DFT results

- monoclinic Bi2Cs3CuS5 (space group P2/c): r2SCANh net magnetic moment 0.00 μB per atom
- monoclinic BaIr2O5 (space group C2/m): r2SCAN (remark: the magnetic order is undecided) net magnetic moment 0.02 μB per atom